Calculated properties

Calculations on the Sc-Zr-Ru-Co compound ScZrRuCo (P4mm) with PBEsol yield a unit cell dimension a of 3.178 Å, a lattice constant c of 6.257 Å, a crystal density of 7.785 g/cc, an average nearest-neighbor distance of 2.722 Å and a shortest nearest-neighbor distance of 2.697 Å. Calculations on lanthanum bismuth telluride (La$_{2}$BiTe) (R$\bar{3}$m) with r²SCAN yield a unit cell dimension a of 4.661 Å, a lattice constant c of 22.72 Å, a crystal density of 7.159 g/cc, an average nearest-neighbor distance of 3.286 Å and a shortest nearest-neighbor distance of 3.281 Å. With r²SCAN, we obtain for a Mn_{Rh} center in RhYF₆ (#148) (1/4 substitution) a unit cell dimension a of 5.301 Å, a lattice constant c of 14.54 Å, a doped-site bond distance d$_{avg}$, averaged over the 6 nearest neighbours of 1.928 Å and a relative variation of the volume per atom of 0.411 %. With r²SCAN, we obtain for Al substituting for Cd in NaCdSb (P4/nmm) (1 in 8) a unit cell dimension a of 4.700 Å, a lattice constant c of 7.538 Å, a doped-site bond distance d$_{avg}$, averaged over the 12 nearest neighbours of 3.233 Å and a relative variation of the volume per atom of 0.577 %. With r²SCAN, we obtain for Hf substituting for Pt (site 1 of 2) in D024 TiPt3 (P63/mmc) (1 in 24) a unit cell dimension a of 5.559 Å, a lattice constant c of 9.125 Å, a doped-site bond distance d$_{avg}$, averaged over the 12 nearest neighbours of 2.815 Å and a relative variation of the volume per atom of 1.216 %. Calculations on a Ba dopant on a Ce site (Ba$_{\mathrm{Ce}}$) in Ce-Mn-Ni compound CeMnNi$_{4}$ (F$\bar{4}$3m) (1 in 4) with PBEsol yield a unit cell dimension a of 6.901 Å, a doped-site bond distance d$_{avg}$, averaged over the 16 nearest neighbours of 2.970 Å and a relative variation of the volume per atom of 2.474 %. With r²SCAN, we obtain for a Sn dopant on an In site (Sn$_{\mathrm{In}}$) (site 1 of 3) in indium aluminum antimonide (In$_{5}$Al$_{2}$Sb$_{7}$) (P1) (1 in 10) a unit cell dimension a of 6.468 Å, a lattice parameter b of 7.933 Å, a lattice constant c of 10.24 Å, a doped-site bond distance d$_{avg}$, averaged over the 4 nearest neighbours of 2.886 Å and a relative variation of the volume per atom of 1.299 %. With r²SCAN, we obtain for calcium aluminum oxide (Ca$_{3}$AlO) (Pm$\bar{3}$m) a unit cell dimension a of 4.823 Å. Calculations on Pd12GaSb3 (P4/mmm) with r²SCAN yield a unit cell dimension a of 4.000 Å and a lattice constant c of 15.85 Å. Calculations on Ge$_{8}$SiC (Imm2) with r²SCAN yield a unit cell dimension a of 3.839 Å, a lattice parameter b of 3.841 Å and a lattice constant c of 27.29 Å. Calculations on Sc at the Hg position in cinnabar-type HgSe (1 out of 12) with PBEsol yield a unit cell dimension a of 4.132 Å, a lattice constant c of 9.925 Å, a doped-site bond distance d$_{avg}$, averaged over the 2 nearest neighbours of 2.659 Å and a relative variation of the volume per atom of -1.946 %. Calculations on a Pd dopant on a Ni site (Pd$_{\mathrm{Ni}}$) in CuAu-type PtNi (1 in 16) with PBEsol yield a unit cell dimension a of 2.684 Å, a lattice constant c of 3.603 Å, a doped-site bond distance d$_{avg}$, averaged over the 12 nearest neighbours of 2.675 Å and a relative variation of the volume per atom of 1.067 %.